anatase TiO2 (space group I41/amd), +1% uniaxial strain along [110] by GW (G₀W₀@PBEsol) => calculated Eg (direct) 4.030 eV; vs lab value: unstrained TiO2 (anatase, I41/amd): smallest direct gap = 3.5 eV
trigonal In2Ga2SSe3 (space group P3m1, No. 156), +1.5% [1-100] uniaxial strain by GW (G₀W₀@PBEsol) => calculated Eg (direct) 0.783 eV
orthorhombic Mg3ZnO4 (space group Imm2, No. 44) by HSE06@PBE => calculated Eg (direct) 4.299 eV
trigonal Cd2ZnS2Se (space group P3m1, No. 156), +2.4% [11-20] uniaxial strain by r2SCAN meta-GGA => calculated Eg (direct) 1.406 eV
tetragonal Li2BiCl5 (space group I4/m, No. 87) by AM05 => calculated Eg (direct) 2.010 eV
Hf3GeO8 (space group P-42m), on the lattice of Hf3ZrO8 by r2SCAN meta-GGA => calculated Eg (direct) 4.430 eV
cubic TlCl (space group Pm-3m, No. 221) by WC => calculated Eg (direct) 1.734 eV; vs lab value: smallest direct gap = 3.42 eV
rhombohedral Na2TaNbO6 (space group R-3, No. 148), -1% [0001] uniaxial strain by HSE06@PBE => calculated Eg (direct) 4.127 eV